A tungsten atom occupying a titanium lattice site (W_Ti) (5-fold site) in Ti4N3 in Cmmm (1 in 16) was studied in BEEF-vdW, where its DOS within ~0.4 eV of EF equals 0.515 states/eV per atom. Within rev-vdW-DF2, the (1 0 1) face of Sc3Ru2Al in P4/mmm (12.3 Å film) is found to have a workfunction of 3.96 eV. Within r2SCAN-L, Y4Hf3O12 in P-1 (remark: doubtful) is found to have an electron band mass of 1.55 m0. Within MACE-MPA-0 (machine-learned potential), TaMoN2 in P-3m1 is found to have a wavenumber of the lowest-lying optical phonon at the Brillouin zone centre (negative if imaginary) of 116.3 1/cm. A (010)-oriented film of TiPd (about 11 Å thick (on the ordered crystal's own axes)) was studied in DFT-PBEsol, where its lattice constant a equals 2.755 Å, its lattice parameter b equals 4.854 Å, its nearest-neighbor distance averaged over all atoms equals 2.638 Å and its thickness d from the bottommost to the topmost atom equals 8.962 Å. Neutral selenium on the sulfur site (Se_S) in ordered BeZn2S0.5Se2.5 in P3m1 (48-atom cell, from the pure elements) was studied in DFT-HSE06, where its E_f equals 0.34 eV. Co5Ag3 in Cmmm was studied in vdW-DF-C09, where its net spin moment equals 1.04 μB per atom. Fe3As in Pm-3m was studied in MACE-MPA-0 (machine-learned potential), where its B0 equals 125 GPa. The (010) surface of FeCo5Al6 in Cmmm (18.0 Å film) was studied in DFT-HSE06, where its computed energy band gap equals 0.00 eV. Within DFT (LDA), a neutral vacancy on the sulfur sublattice (V_S) in a sheet of Nb2CSSe (35-atom cell) is found to have a DOS within ~0.4 eV of EF of 0.315 states/eV per atom. The (100) surface of IrGe in Pnma (8.3 Å film) was studied in HISS+SOC, where its computed energy band gap equals 0.00 eV. As measured, bulk IrGe (B13, MnP type, Pnma) has a band gap of 0 eV (a metal, no gap). The (110) surface of MgSc2Zn in Fm-3m (7.3 Å film) was studied in BLYP (remark: doubtful: it includes the strain energy of another functional's geometry), where its surface energy equals 0.94 J/m2. Fr2RbGaF6 in Fm-3m was studied in HISS, where its computed largest Eg near the Fermi energy equals 9.052 eV and its computed occupied-unoccupied gap equals 9.052 eV. Within DFT-HSE06, Zn substituting for Pd (11-fold site) in VPd5As in P4/mmm (1 in 20) is found to have a substitution energy E_sub of 0.60 eV. A cadmium atom occupying a copper lattice site (Cd_Cu) in β-CuCNS in P63mc (1 in 8) was studied in DFT-r2SCAN, where its substitution energy E_sub equals 1.86 eV. Within DFT-PBEsol, a copper atom occupying a zinc lattice site (Cu_Zn) (next to 4 Ta and 8 Zn) in TaZn3 in P4/mmm (1 in 24) is found to have a DOS within ~0.4 eV of EF of 0.254 states/eV per atom. Within optB88-vdW, the (0 1 0) face of Rh3Zn2Al in Cmmm (18.9 Å film) is found to have a workfunction of 4.75 eV. Within DFT-HSE06, a nickel atom occupying a lithium lattice site (Ni_Li) in ferroelectric LiTaO3 in R3c (1 in 8) is found to have a computed largest Eg near the Fermi energy of 4.538 eV, a computed occupied-unoccupied gap of 0.000 eV, a M_tot per cell of 1.01 μ_B and a highest spin magnetic moment among all atomic sites of 1.619 μ_B. Experiment gives undoped LiTaO3 (R3c) a band gap of 4.7 eV. NiZnAs in P4/nmm was studied in SevenNet-l3i5 (machine-learned potential), where its Voigt–Reuss–Hill shear modulus equals 17.83 GPa, its aggregate Young's modulus Y (VRH) equals 50.37 GPa, its elastic modulus C11 equals 127.2 GPa, its elastic modulus C12 equals 68.67 GPa, its elastic modulus C13 equals 76.34 GPa and its elastic modulus C33 equals 182.2 GPa. Within DFT-HSE06, Mn3Si in Fm-3m (remark: doubtful: the cells may be in different spin or electronic states, so their differences needn't come from the stated change) is found to have a DOS within ~0.4 eV of EF of 0.327 states/eV per atom, an electron spin polarization in an energy window around EF of -86.49 % and a highest spin magnetic moment among all atomic sites of 1.335 μ_B. As measured, Mn3Si (Fm-3m) has an ordered moment of 2 μB (Heusler type, for Mn, Mn I site, approximate). Nb5W4Al in P4/mmm was studied in PET-MAD-S 1.6 (machine-learned potential), where its B0 equals 165 GPa. The (0 0 1) face of Sr5Sn2 in C2/c (12.6 Å film) was studied in vdW-DF-C09, where its computed energy band gap equals 0.00 eV. Within HSE06+D3(BJ), a neutral vacancy on the sulfur sublattice (V_S) (site 2 of 5) in HfSn3S5Se3 in Pm (36-atom cell) (remark: doubtful: the k-mesh, or the interpolation on it, may be too coarse) is found to have a computed largest Eg near the Fermi energy of 0.948 eV. A tin atom occupying a silicon lattice site (Sn_Si) in Ir2Si in Pnma (1 in 8) was studied in DFT-r2SCAN, where its substitution energy E_sub equals 2.31 eV. A titanium atom occupying an aluminum lattice site (Ti_Al) in Ca4Al6O13 in I-43m (1 in 12) was studied in DFT-HSE06, where its computed largest Eg near the Fermi energy equals 4.114 eV, its computed occupied-unoccupied gap equals 1.395 eV, its M_tot per cell equals 1 μ_B and its highest spin magnetic moment among all atomic sites equals 0.877 μ_B. Within rVV10, a phosphorus atom occupying an oxygen lattice site (P_O) (next to 1 W) in hexagonal WO3 in P63/mcm (1 in 18) is found to have a M_tot per cell of 1 μ_B and a highest spin magnetic moment among all atomic sites of 0.318 μ_B. W9Sn2Pt16 in Immm (close pair) was studied in DFT-PBEsol, where its DOS within ~0.4 eV of EF equals 0.538 states/eV per atom. Within PET-OMAD-S (machine-learned potential), Cu3AgGa2Al2Te8 in C2 is found to have a heat of formation of -0.24 eV atom⁻¹. The (1 1 0) face of chalcopyrite CuBSe2 (7.4 Å film) was studied in DFT-r2SCAN, where its surface energy equals 0.29 J/m2. HoH2O2Cl in P21/m was studied in HISS, where its highest spin magnetic moment among all atomic sites equals 3.962 μ_B. A neutral vacancy on the bromine sublattice (V_Br) in ZrBr2I2 in P-1 (30-atom cell) was studied in PBE0 (remark: doubtful), where its computed largest Eg near the Fermi energy equals 2.147 eV. Within r2SCAN+rVV10, the (0 0 1) face of Fe2IrRh6 in C2/m (19.3 Å film) is found to have a DOS within ~0.2 eV of EF of 1.171 states/eV per atom, an electron spin polarization in an energy window around EF of 14.07 % and a highest spin magnetic moment among all atomic sites of 3.422 μ_B.